Calculations on a CuGaSTe(010) slab (Cc, No. 9) with r2SCAN meta-GGA yield an ionization energy of 5.18 eV.